DFT results

HSE06 run on BaPb3 (space group R-3m), r2SCAN structure finished: product of bulk resistivity and electron mean free path for current along a, with constant mean free path = 33.6 ×10⁻¹⁶ Ω m², c-axis ρ₀λ figure of merit in the constant-mean-free-path approximation = 12.7 ×10⁻¹⁶ Ω m², ρ×λ figure of merit (constant mean free path, from the isotropic average of the conductivity tensor) = 21.7 ×10⁻¹⁶ Ω m²
HSE06 run on half-Heusler NiSbZn (remark: not checked against measurements) finished: ρ₀λ product (constant mean free path approximation) = 9.88 ×10⁻¹⁶ Ω m²
r2SCAN run on LaRhZn (space group Pnma), structure optimized with r2SCAN, axes chosen so that c > a > b finished: product of bulk resistivity and electron mean free path for current along a, with constant mean free path = 28.5 ×10⁻¹⁶ Ω m², ρ₀λ product along b (constant mean free path approximation) = 16.4 ×10⁻¹⁶ Ω m², c-axis ρ₀λ figure of merit in the constant-mean-free-path approximation = 35.1 ×10⁻¹⁶ Ω m², ρ×λ figure of merit (constant mean free path, from the isotropic average of the conductivity tensor) = 24.1 ×10⁻¹⁶ Ω m²
HSE06 run on Heusler ScCu2In (space group Fm-3m), r2SCAN structure finished: ρ₀λ product (constant mean free path approximation) = 14.9 ×10⁻¹⁶ Ω m²
r2SCAN run on SrPdIn (space group Pnma), r2SCAN structure, axes b < a < c finished: product of bulk resistivity and electron mean free path for current along a, with constant mean free path = 24.5 ×10⁻¹⁶ Ω m², ρ₀λ product along b (constant mean free path approximation) = 12.1 ×10⁻¹⁶ Ω m², c-axis ρ₀λ figure of merit in the constant-mean-free-path approximation = 32.4 ×10⁻¹⁶ Ω m², ρ×λ figure of merit (constant mean free path, from the isotropic average of the conductivity tensor) = 19.4 ×10⁻¹⁶ Ω m²
PBEsol run on CaPbZn (space group P63/mmc), structure optimized with r2SCAN finished: product of bulk resistivity and electron mean free path for current along a, with constant mean free path = 51.6 ×10⁻¹⁶ Ω m², c-axis ρ₀λ figure of merit in the constant-mean-free-path approximation = 111 ×10⁻¹⁶ Ω m², ρ×λ figure of merit (constant mean free path, from the isotropic average of the conductivity tensor) = 62.8 ×10⁻¹⁶ Ω m²
PBEsol run on Mo3Te3Tl (space group P63/m), structure optimized with r2SCAN (remark: without dispersion, so weakly bound layers or chains may lie too far apart; its Fermi surface is small, so slight doping could change this greatly) finished: product of bulk resistivity and electron mean free path for current along a, with constant mean free path = 1940 ×10⁻¹⁶ Ω m², c-axis ρ₀λ figure of merit in the constant-mean-free-path approximation = 53.6 ×10⁻¹⁶ Ω m², ρ×λ figure of merit (constant mean free path, from the isotropic average of the conductivity tensor) = 152 ×10⁻¹⁶ Ω m²
HSE06 run on CaRh2Ge2 (space group I4/mmm) (remark: not checked against measurements) finished: product of bulk resistivity and electron mean free path for current along a, with constant mean free path = 22.4 ×10⁻¹⁶ Ω m², c-axis ρ₀λ figure of merit in the constant-mean-free-path approximation = 13.9 ×10⁻¹⁶ Ω m², directionally averaged resistivity–mean free path product, constant-λ approximation = 18.6 ×10⁻¹⁶ Ω m²
PBEsol run on A15 SbTa3, structure optimized with r2SCAN finished: ρ₀λ product (constant mean free path approximation) = 30.3 ×10⁻¹⁶ Ω m²
PBEsol run on BaPdSi3 (space group I4mm), r2SCAN structure finished: product of bulk resistivity and electron mean free path for current along a, with constant mean free path = 12.9 ×10⁻¹⁶ Ω m², c-axis ρ₀λ figure of merit in the constant-mean-free-path approximation = 24.5 ×10⁻¹⁶ Ω m², ρ×λ figure of merit (constant mean free path, from the isotropic average of the conductivity tensor) = 15.4 ×10⁻¹⁶ Ω m²
HSE06 run on Ru2Y5 (space group C2/c), structure optimized with r2SCAN, axes chosen so that a > c > b finished: ρ×λ figure of merit (constant mean free path, from the isotropic average of the conductivity tensor) = 33.6 ×10⁻¹⁶ Ω m²
HSE06 run on Sn3Ti2 (space group Cmce), DFT-r2SCAN optimised structure, a0 < c0 < b0 finished: product of bulk resistivity and electron mean free path for current along a, with constant mean free path = 36.9 ×10⁻¹⁶ Ω m², ρ₀λ product along b (constant mean free path approximation) = 59.5 ×10⁻¹⁶ Ω m², c-axis ρ₀λ figure of merit in the constant-mean-free-path approximation = 25.3 ×10⁻¹⁶ Ω m², ρ×λ figure of merit (constant mean free path, from the isotropic average of the conductivity tensor) = 36.0 ×10⁻¹⁶ Ω m²
LAK run on Cu4Ge4Y3 (space group Immm), structure optimized with r2SCAN, axes chosen so that c > b > a finished: product of bulk resistivity and electron mean free path for current along a, with constant mean free path = 22.3 ×10⁻¹⁶ Ω m², ρ₀λ product along b (constant mean free path approximation) = 32.2 ×10⁻¹⁶ Ω m², c-axis ρ₀λ figure of merit in the constant-mean-free-path approximation = 46.1 ×10⁻¹⁶ Ω m², ρ×λ figure of merit (constant mean free path, from the isotropic average of the conductivity tensor) = 30.7 ×10⁻¹⁶ Ω m²
HSE06 run on Cd3Y (space group Fm-3m), structure optimized with r2SCAN finished: ρ₀λ product (constant mean free path approximation) = 15.4 ×10⁻¹⁶ Ω m²
LAK run on GeLaRu (space group P4/nmm), structure optimized with r2SCAN finished: product of bulk resistivity and electron mean free path for current along a, with constant mean free path = 17.9 ×10⁻¹⁶ Ω m², c-axis ρ₀λ figure of merit in the constant-mean-free-path approximation = 13.6 ×10⁻¹⁶ Ω m², ρ×λ figure of merit (constant mean free path, from the isotropic average of the conductivity tensor) = 16.2 ×10⁻¹⁶ Ω m²
r2SCAN run on PRhTa (space group Pnma), structure optimized with r2SCAN, axes chosen so that c > a > b finished: product of bulk resistivity and electron mean free path for current along a, with constant mean free path = 16.8 ×10⁻¹⁶ Ω m², ρ₀λ product along b (constant mean free path approximation) = 15.5 ×10⁻¹⁶ Ω m², c-axis ρ₀λ figure of merit in the constant-mean-free-path approximation = 14.8 ×10⁻¹⁶ Ω m², ρ×λ figure of merit (constant mean free path, from the isotropic average of the conductivity tensor) = 15.7 ×10⁻¹⁶ Ω m²
r2SCAN run on LuCoGe2 (space group Cmcm), r2SCAN structure, axes a < c < b finished: product of bulk resistivity and electron mean free path for current along a, with constant mean free path = 11.3 ×10⁻¹⁶ Ω m², ρ₀λ product along b (constant mean free path approximation) = 37.5 ×10⁻¹⁶ Ω m², c-axis ρ₀λ figure of merit in the constant-mean-free-path approximation = 8.83 ×10⁻¹⁶ Ω m², ρ×λ figure of merit (constant mean free path, from the isotropic average of the conductivity tensor) = 13.1 ×10⁻¹⁶ Ω m²
PBEsol run on Cu4Si2Zr3 (space group P-62m), structure optimized with r2SCAN finished: product of bulk resistivity and electron mean free path for current along a, with constant mean free path = 32.6 ×10⁻¹⁶ Ω m², c-axis ρ₀λ figure of merit in the constant-mean-free-path approximation = 31.2 ×10⁻¹⁶ Ω m², ρ×λ figure of merit (constant mean free path, from the isotropic average of the conductivity tensor) = 32.1 ×10⁻¹⁶ Ω m²
r2SCAN run on Ba3Li4Sn8 (space group C2/m), structure optimized with r2SCAN, axes chosen so that a > c > b finished: ρ×λ figure of merit (constant mean free path, from the isotropic average of the conductivity tensor) = 87.9 ×10⁻¹⁶ Ω m²
PBEsol run on Cu3S4Sb (space group Pmn21), crystal structure from r²SCAN, lattice constants ordered c < b < a (remark: its Fermi surface is small, so slight doping could change this greatly; it has a gap, or nearly one, in some functional, so may be no metal) finished: product of bulk resistivity and electron mean free path for current along a, with constant mean free path = 176 ×10⁻¹⁶ Ω m², ρ₀λ product along b (constant mean free path approximation) = 288 ×10⁻¹⁶ Ω m², c-axis ρ₀λ figure of merit in the constant-mean-free-path approximation = 330 ×10⁻¹⁶ Ω m², ρ×λ figure of merit (constant mean free path, from the isotropic average of the conductivity tensor) = 246 ×10⁻¹⁶ Ω m²
r2SCAN with spin–orbit coupling run on LaTe2 (space group Pma2), structure optimized with r2SCAN, axes chosen so that c > a > b (remark: without dispersion, so weakly bound layers or chains may lie too far apart; its Fermi surface is small, so slight doping could change this greatly) finished: product of bulk resistivity and electron mean free path for current along a, with constant mean free path = 245 ×10⁻¹⁶ Ω m², ρ₀λ product along b (constant mean free path approximation) = 422 ×10⁻¹⁶ Ω m², c-axis ρ₀λ figure of merit in the constant-mean-free-path approximation = 2050 ×10⁻¹⁶ Ω m², ρ×λ figure of merit (constant mean free path, from the isotropic average of the conductivity tensor) = 432 ×10⁻¹⁶ Ω m²
HSE06 run on B2Co2Y (space group I4/mmm), structure optimized with r2SCAN finished: product of bulk resistivity and electron mean free path for current along a, with constant mean free path = 19.2 ×10⁻¹⁶ Ω m², c-axis ρ₀λ figure of merit in the constant-mean-free-path approximation = 10.7 ×10⁻¹⁶ Ω m², ρ×λ figure of merit (constant mean free path, from the isotropic average of the conductivity tensor) = 15.2 ×10⁻¹⁶ Ω m²
r2SCAN with spin–orbit coupling run on Ni3Sn-type Mg0.75Cd0.25, structure optimized with r2SCAN finished: product of bulk resistivity and electron mean free path for current along a, with constant mean free path = 13.9 ×10⁻¹⁶ Ω m², c-axis ρ₀λ figure of merit in the constant-mean-free-path approximation = 15.5 ×10⁻¹⁶ Ω m², ρ×λ figure of merit (constant mean free path, from the isotropic average of the conductivity tensor) = 14.4 ×10⁻¹⁶ Ω m²
r2SCAN run on In3Mg (space group Pm-3m), structure optimized with r2SCAN finished: ρ₀λ product (constant mean free path approximation) = 9.69 ×10⁻¹⁶ Ω m²